Calculations on the aqueous cleavage of the Ge-Si bond of GeH3-SiH3 (a cluster model of SiGe) by HF (3 further explicit waters, etchant at 1 mol/L, direct path with no adduct) with ωB97M-V/C-PCM//B3LYP-D4 (remark: this method missed its lab check) yield a Gibbs energy change ΔG for forming the prereaction complex from the separated reactants at 25 °C of 37.3 kJ mol⁻¹, a transition-state free energy relative to infinitely separated reactants at 25 °C (Ge–F bond forms as Ge–Si bond breaks, with H transfer) of 185.1 kJ mol⁻¹ and a Gibbs free energy of the product complex relative to the separated reactants at 25 °C of 17.0 kJ mol⁻¹.
With r2SCAN+rVV10, we obtain for the reaction Si-C + HF → Si-F + H-C of one molecule with one Si-C bond in hydrogenated amorphous silicon carbonitride (SiCN:H) with 39% H (modelled as Si36N22C28H54) (at one 1.89 Å bond picked as typical, with the attacked Si bonded to 3 N and 1 C, and the leaving C to 2 H and 2 Si at angles of 107°, 110° and 115° to the bond) (remark: this method missed its lab check on reaction energies; the glass is a bond-switching model) a ΔG_rxn (25 °C, each gas at 1 bar) of 0.01 eV, a ΔG_rxn (400 °C, each gas at 1 bar) of 0.59 eV and a ΔG_rxn (900 °C, each gas at 1 bar) of 1.36 eV.
Calculations on the reaction CH3C(CH2)CH2* → tmm* + H* on N-terminated ε-TaN(10-11) (tmm: trimethylenemethane) with rev-vdW-DF2 yield a d_TS(C-H), breaking bond of 1.57 angstrom, a transition-state imaginary-mode wavenumber with immobile slab atoms, sign dropped of 996 cm-1, a net QTAIM charge on the adsorbate in the transition state of -1.05 e and a zero-point energy correction to the forward activation energy of -0.10 eV.
Calculations on an Al atom (in C2H6Al; bonded to H and 2 C, and to 2 Ni of the surface) of reacted AlMe3 (split into C2H6Al (on Ni and Si) and CH3 (on Si)) on bare NiSi(010), in the setting Pnma, whose b is the shortest axis (coverage 0.89 per nm²) with r2SCAN on r2SCAN+rVV10 geometries (remark: the thin slab distorts; the surface is metastable, as it has a lower form; other products may be lower) yield a ground-state Bader charge of Al of 2.18 e, a Bader atomic charge q(Al) in the core-hole final state, hole charge counted of 1.65 e and a change in adsorbate Bader electron population from the ground state to the core-hole state (overestimates electron transfer) of 1.12.
With HSE06 ΔSCF on r2SCAN geometries, we obtain for a Zn atom (neighbours O at 1.90, 1.92 and 1.93 Å; H at 1.79 Å; nearest metal In at 2.94 Å; 1.79 Å from the defect) at interstitial H (charge -1; as H on metal; nearest metals Zn at 1.8 Å, In at 1.9 Å, In at 2.8 Å, Ga at 2.8 Å and In at 3.1 Å) in a-InGaZnO4 (low density, 5.24 g/cc) (remark: not checked against measurements; a learned potential made the glass; usually not the lowest form at this charge; without the cell's charged background, about 0.2 eV higher per unit of positive charge) a Zn 2p core-level shift (CLS) from the mean Zn binding energy in the pristine film of -0.36 eV.
Calculations on AlMe3 adsorbed on aminated monoclinic HfO2(001), with 3.8 bridging NH2 and 3.8 bridging OH per nm² (coverage 0.95 × 10¹⁴ cm⁻², molecular state) with ωB97M-V//r2SCAN+rVV10 (remark: not checked against measurements; counts from the monomer, though the vapour can be largely dimers; the surface is metastable, as it has a lower form) yield an E_slab+ads − E_slab − E_ads,free of -1.66 eV.
With BEEF-vdW on rescaled rev-vdW-DF2 geometries, we obtain for platinum replacing one host atom in the outermost plane of the rhodium (111) surface (remark: the same calculation in rev-vdW-DF2 missed its lab check on pure metals) a substitutional formation energy E_form (Pt supplied by solid platinum, Rh removed to solid rhodium) of -0.38 eV and a ΔE_seg (this site minus the equivalent site at 4.3 Å depth) of -0.33 eV.
With PBEsol (partly with r2SCAN force constants) + T-matrix and Boltzmann transport, we obtain for Mo(Sn) in tetragonal rutile tin dioxide (+2 charge state, 1 × 10²⁰ defects per cm³, excluding scattering by free carriers, isotropic average) (remark: the same calculation in r2SCAN missed its lab check on dopants that give free carriers; the defect's scattering is probably a little low; the change in the bonds probably reaches beyond the atoms calculated) a relative lowering of the 300 K lattice thermal conductivity of 29 % and an added lattice thermal resistivity Δ(1/κ_L) at 300 K of 10 m K/kW.
Calculations on the gas-phase dissociation GaH3(NHMe2)⁻ (in loosely held pieces) → GaH2(NHMe2)⁻ (as loosely held pieces) + H with ωB97M-V//ωB97X-D3(BJ) (remark: not checked against measurements; the ion is at best metastable; a dipole-bound anion wouldn't show in this basis) yield a ΔE_diss(0 K) of 2.43 eV.
Calculations on AsHBr⁺ formation from gas-phase AsH2Br (e⁻ + AsH2Br → AsHBr⁺ + H + 2e⁻) with ωB97M-V//ωB97X-D3(BJ) (remark: not checked against measurements) yield a thermochemical onset at 0 K of 11.65 eV.
Calculations on the reaction Si-CH3 + H2O → Si-OH + CH4 of one molecule with one Si-CH3 bond in organosilicate glass (SiCOH) with one methyl group to each Si (modelled as Si22C22O33H66) (at one 1.85 Å bond picked for a low transition state, with the attacked Si bonded to 2 O and 2 C, and the leaving C to 3 H and 1 Si at angles of 111°, 111° and 113° to the bond, at the transition state) with r2SCAN+rVV10 (remark: the glass is a bond-switching model) yield a Bader charge on the attacked Si atom of 3.08 e, a partial charge (Bader) on the leaving C of -0.61 e, a partial charge (Bader) on the molecule's O of -1.35 e and a Bader charge of the transferred hydrogen of 0.41 e.
With scalar-relativistic r2SCAN, we obtain for a pair of neutral Sb and Te atoms in vacuum (lowest-energy state found, separate α and β spatial orbitals) a net unpaired electron count at an internuclear distance of 0.35 Å of 1, a net unpaired electron count at an internuclear distance of 0.4 Å of 1, a net unpaired electron count at an internuclear distance of 0.45 Å of 1, a net unpaired electron count at an internuclear distance of 0.5 Å of 1, a net unpaired electron count at an internuclear distance of 0.6 Å of 1 and a net unpaired electron count at an internuclear distance of 0.7 Å of 5.
Calculations on the band of the O-H stretch of OH bonded to two Al (the higher in wavenumber of 2 such; 2 modes per cell) at the reacting site before the step O-H* + Hf(OMe)4 → O-Hf(OMe)3* + MeOH on hydroxylated α-Al2O3(0001) with a bridging OH density of 15.3 nm⁻² (computational cell 1.4 nm² in area) with r2SCAN+rVV10 (remark: such values missed their lab check in r2SCAN+rVV10) yield an intensity-weighted mean harmonic frequency of 3864 cm-1, an anharmonic frequency (Morse estimate) of 3678 cm-1 and a harmonic frequency ω of the deuterated analog (D for H) of 2813 cm-1.
Calculations on the aqueous speciation reaction [MoOCl(OH)2(H2O)2] + Cl⁻ + H⁺ = [MoOCl2(OH)(H2O)2] + H2O with ωB97M-V/SMD//B3LYP-D4 with 12 explicit outer waters (remark: not checked against measurements, and ωB97M-V/SMD's mean absolute error on binding constants is 1.8 log units) yield a logarithm of the equilibrium constant (log_10 K) at 25 °C of -0.5 and a standard-state reaction Gibbs free energy (25 °C) of 2.8 kJ mol⁻¹.
With r2SCAN with HSE06 band edges, we obtain for Sn(Si) in alpha-silicon nitride (space group P31c, no. 159) (Wyckoff position 6c, 4-fold coordinated by N, mean distance 1.74 Å, elemental reservoirs) (remark: not converged with the cell's size; not checked against measurements) a defect formation energy E^f for a mid-gap Fermi level of 4.36 eV and a defect charge state q (E_F at midgap) of 0.00 e.
Calculations on the ALD surface step Al(CH3CH(CH2)CH3)F2* → AlF2* + CH3CH(CH2)CH3* on the Al/Ir-terminated IrAl(110) slab with r2SCAN+rVV10//rev-vdW-DF2 (remark: this method puts whole depositions too far uphill) yield a reaction energy relative to isolated adsorbed species, without coadsorbate interactions of -0.25 eV.
With RPBE on r2SCAN+rVV10 geometries, we obtain for a wurtzite GaN(0001) capacitor with short-circuited Rh(111) electrodes (8-cation-layer film, fcc Rh electrodes strained to the film's lattice, monodomain, sharp interfaces) (remark: the same calculation in HSE06 missed its lab check; in GaN, electron barriers came out too high and hole barriers too low) an electron injection barrier at the electrode from which the polarization points away of 1.04 eV, an n-type SBH (polarization into the interface) of 1.21 eV, a Φ_p (P pointing away from the interface) of 0.97 eV and a p-type Schottky barrier with polarisation pointing towards the interface of 0.80 eV.
Calculations on Al0.83Sc0.17N (wurtzite), La content 2.08% of cation sites (stress-free, Al39Sc8LaN48 SQS supercell, one configuration, monodomain) with HSE06 (remark: the same calculation in r2SCAN+rVV10 missed its lab check) yield a piezoelectric tensor component d33 of 10.8 pm/V, a piezoelectric tensor component d31 of -4.2 pm/V, a piezoelectric tensor component d15 of -3.4 pm/V and a piezoelectric strain coefficient d33,f of a laterally clamped film, along c of 7.05 pm/V.
With CCSD(T)//ωB97X-D3(BJ), we obtain for the gas-phase dissociation 1-C6H12 → CH3CH2CHCH2CHCH2 + H (parent molecule: 1-hexene) (remark: not checked against measurements) a BDE(0 K) of 4.22 eV.
Calculations on the gas-phase reaction MoOF3 + H2 → Mo(O)HF2 + HF with transition-state theory on PBE0-D3(BJ) (remark: not checked against measurements) yield a log10 k_eff (s⁻¹) per molecule at 100 Pa co-reactant pressure and 200 °C of -5.8, a log10 k_eff (s⁻¹) per molecule at 100 Pa co-reactant pressure and 300 °C of -4.1 and a log10 k_eff (s⁻¹) per molecule at 100 Pa co-reactant pressure and 400 °C of -3.0.
Calculations on Co(CO)3(NO)(ads) → Co(CO)3(ads) + NO(ads) on mixed-terminated (Al/Co) CoAl(110) with optB88-vdW//rev-vdW-DF2 (remark: the same calculation in rev-vdW-DF2 missed its lab check; the program warned about an electronic state; no saddle was found on the path) yield a ΔE_max of the proposed path vs. adsorbed reactant of 0.14 eV and an energy of the highest point on the proposed path relative to the gas-phase reactant of -2.73 eV.
With r2SCAN, we obtain for tantalum (space group Im-3m, no. 229) ((111) biaxial tension, equal in-plane strains, zero out-of-plane normal stress) (remark: past the first instability in r2SCAN) an in-plane Cauchy stress (σ_1 + σ_2)/2 under 8% biaxial strain of 16.6 GPa, an in-plane Cauchy stress (σ_1 + σ_2)/2 under 10% biaxial strain of 20.8 GPa, an in-plane Cauchy stress (σ_1 + σ_2)/2 under 12% biaxial strain of 25.0 GPa, an in-plane Cauchy stress (σ_1 + σ_2)/2 under 14% biaxial strain of 28.4 GPa, an in-plane Cauchy stress (σ_1 + σ_2)/2 under 16% biaxial strain of 31.0 GPa and an in-plane Cauchy stress (σ_1 + σ_2)/2 under 18% biaxial strain of 32.9 GPa.
With rev-vdW-DF2, we obtain for O on Se's site beside a vacancy of Se across the layer in free-standing monolayer 2H-WSe2 (remark: such values missed their lab check) an acceptor ionization energy (0/-1) of 1.50 eV, a transition level ε(0/-1) measured down from the CBM of 0.10 eV and a (0/-1) transition level referenced to vacuum of -3.81 eV.
With transition-state theory on HSE06-D3(BJ)//r2SCAN+rVV10, we obtain for the reaction O-H* + AlCl3 → O-AlCl2* + HCl at a full inhibitor layer of (dimethylamino)trimethylsilane (bound by SiMe3(NMe2) + H* → SiC3H9* + C2H7N; 2.8 per nm²), less one molecule per cell, on a-SiO2 with an OH site density of 4.1 sites/nm² (surface cell area 1.45 nm², p = 10 Pa) (remark: not checked against measurements; one patch of a glass that a learned potential made; the slab has a lower form; with estimated vibrations) a log10 of the net turnover frequency in s⁻¹ at 150 °C, neglecting competing reactions of 4.1, a log10 of the net turnover frequency in s⁻¹ at 250 °C, neglecting competing reactions of 4.3 and a log10 of the net turnover frequency in s⁻¹ at 350 °C, neglecting competing reactions of 4.3.
With a collision-limit estimate on ωB97M(2)//PBE0-D3(BJ), we obtain for the gas-phase reaction SiCl3(hfac) → SiCl3 + hfac (hfac: hexafluoroacetylacetonato) (remark: not checked against measurements) a log10(k∞,max/s⁻¹) at 200 °C of -25.4, a log10(k∞,max/s⁻¹) at 300 °C of -17.3 and a log10(k∞,max/s⁻¹) at 400 °C of -11.6.
Calculations on the SiCl3 + H⁻ channel of DEA to gaseous SiHCl3 with B2GP-PLYP-D3(BJ)//ωB97X-D3(BJ) (remark: not checked against measurements) yield a thermochemical onset at 0 K of 3.30 eV.
With transition-state theory on optB88-vdW//r2SCAN+rVV10, we obtain for MoOF4 adsorbed on a full inhibitor layer of aniline (bound by aniline → C6H6N* + ½ H2; 2.6 per nm²), less one molecule per cell, on bare Mo(110) (1.54 nm² cell, gas at 10 Pa) (remark: not checked against measurements; with estimated vibrations) a log10(θ) at adsorption-desorption equilibrium for the intact molecule, 400 °C, reactions ignored of 0.0.
Calculations on Ru(N) in molybdenum mononitride (space group Pnma, no. 62) with r2SCAN (remark: not checked against measurements; the perfect host can distort, which makes this less sure) yield a Ru impurity formation energy, referenced to bulk Ru and N2 of 7.03 eV.
With r2SCAN+rVV10, we obtain for a single Al adatom on monolayer MoS2 under 1.5% of biaxial tension (remark: may depend on the cell and k-mesh) a nearest-neighbour distance to S at the saddle point for the most facile hop of 2.53 angstrom, a height h at the TS of the most favorable hop, above the top atom of the clean surface of 1.90 angstrom, a Bader charge at the transition state of the lowest-barrier hop of 0.96 e and an absolute value of the Hirshfeld-projected spin moment on the adatom, easiest-hop TS of 0.01 μ_B.
Calculations on the reaction Al-O + H2O → Al-OH + H-O of one molecule with one Al-O bond in vitreous Zr2Al2O7 (at one typical 1.81 Å bond of the attacked AlO5 unit, leaving O shared by 1 Al and 2 Zr, its other bonds at 112° and 133° to this one) with PBE0-D3(BJ) on r2SCAN+rVV10 geometries (remark: a learned potential made the glass; the attacked bond doesn't fully break) yield a calculated cell bandgap at the Γ point after the reaction of 5.79 eV.
With r2SCAN, we obtain for an O atom (bonded to 2 Ga and 1 Zn; 2.82 Å from the defect) at an O vacancy holding two H (charge 0; as two H on metals; the missing O was bonded to 3 Ga; nearest metals Ga at 1.6 Å, Ga at 2.0 Å, Ga at 2.1 Å, Ga at 3.5 Å and Ga at 3.5 Å) in amorphous gallium-zinc oxide (5:1 Ga:Zn) (remark: such values missed their lab check; a learned potential made the glass) an electric quadrupole coupling constant C_Q of the O-17 nucleus of 2.80 MHz and an asymmetry parameter of the nuclear quadrupole interaction of 0.02.
Calculations on a Ga atom (bonded to 4 O; 3.85 Å from the defect) at an O vacancy (charge 0; the missing O was bonded to 1 Ga and 2 Zn; nearest metals Zn at 1.4 Å, Ga at 1.5 Å, Zn at 2.2 Å, Ga at 3.2 Å and Ga at 3.5 Å) in amorphous gallium-zinc oxide (1:2 Ga:Zn) with r2SCAN (remark: not checked against measurements; a learned potential made the glass; with the core hole its sign may differ) yield a Ga 1s BE shift (initial state only) vs. mean Ga BE of the defect-free film of 0.18 eV and a Ga 1s BE shift (initial state only, same atom, defective minus pristine) of -0.01 eV.